First-principles data

| Crystal | Symmetry | System | Method | Remark | Result | measured |
|---|---|---|---|---|---|---|
| GeH3Cl | Cmc21 | at a pressure of 2 GPa | HSE06+BSE | - | exciton binding energy (lowest direct state) 0.901 eV; energy of the lowest optically active exciton 5.217 eV; n_BSE(589 nm) 1.940 | - |
| InAl4As4Sb | R3m | ε_biax = -0.5% in the (0001) plane | DFT-r2SCAN | - | calculated smallest valence-to-conduction band gap at the same k-point 1.024 eV | - |
| Ag2ZnBr4 | Aem2 | in the unit cell of Ag2ZnCl4 | DFT-HSE06 | - | calculated smallest valence-to-conduction band gap at the same k-point 2.460 eV | - |
| Mn3CoRuGe3 | P6322 | - | DFT-r2SCAN | - | D(E) averaged from about 0.4 eV below to about 0.4 eV above E_F 0.634 states/eV per atom; spin polarisation in the vicinity of the Fermi level -45.96 %; max. atomic spin moment m_s 3.519 μB | - |
| RuAl5 | P4/mmm | - | OFR2 | - | mean atomic volume 15.2 Å³ per atom | - |
| Ru2CoNiAl4 | P4mm | - | LDA (VWN) | - | D(E) averaged from about 0.2 eV below to about 0.2 eV above E_F 0.586 states/eV per atom | - |
| zinc-blende SrO | F-43m | - | optB88-vdW | doubtful | isotropic Poisson ratio (VRH) 0.416; longitudinal wave velocity of the polycrystalline aggregate 4.612 km/s | SrO (Fm-3m): longitudinal speed of sound 5.674 km/s (300 K, Hill average of single-crystal elastic constants); SrO (cubic, Fm-3m): Poisson's ratio 0.21 (polycrystal, 293 K) |
| SnHg3S4 | P-43m | ε_biax = +1% in the (001) plane | DFT-HSE06 | doubtful | effective mass of electrons 0.32 m_0 | - |